[r²SCAN+rVV10] Cs3RbAu2Sb2 in Pm: average Bader volume of Cs = 40.2 Å³, average Bader volume of Rb = 31.5 Å³, average Bader volume of Au = 35.3 Å³, average Bader volume of Sb = 47.9 Å³
[DFT-r2SCAN] K3SiF7 in P4/mbm: average Bader volume of K = 18.9 Å³, average Bader volume of Si = 2.3 Å³, average Bader volume of F = 14.5 Å³
[r²SCAN+U] Sr2NiMoO6 in Fm-3m: average Bader volume of Sr = 15.9 Å³, average Bader volume of Ni = 8.2 Å³, average Bader volume of Mo = 8.1 Å³, average Bader volume of O = 12.4 Å³
[r²SCAN+rVV10] RbTlTe in Pnma: average Bader volume of Rb = 30.1 Å³, average Bader volume of Tl = 36.3 Å³, average Bader volume of Te = 51.0 Å³
[DFT-r2SCAN] LaMg3Ni8 in R3m: average Bader volume of La = 19.6 Å³, average Bader volume of Mg = 5.8 Å³, average Bader volume of Ni = 16.1 Å³
[DFT-r2SCAN] Cu4ZnFeGe2S8 in Amm2: average Bader volume of Cu = 13.5 Å³, average Bader volume of Zn = 13.1 Å³, average Bader volume of Fe = 13.1 Å³, average Bader volume of Ge = 13.5 Å³, average Bader volume of S = 23.5 Å³
[DFT-r2SCAN] NiAs-type CrSe: average Bader volume of Cr = 12.2 Å³, average Bader volume of Se = 26.3 Å³
[r²SCAN+rVV10] ThNBr in P4/nmm: average Bader volume of Th = 19.9 Å³, average Bader volume of N = 13.3 Å³, average Bader volume of Br = 30.4 Å³